DFT results

At the DFT (PBEsol) level, MgO₆Sr₅ in C2/m, #12 (under biaxial strain of +1% in the (100) plane) shows a computed band gap of 3.35 eV. At the SOGGA11 level, ordered PbSi₀.₅Ge₁.₅ in Imm2, #44 shows a density of states within about 0.2 eV of the Fermi level of 0.311 states/eV per atom.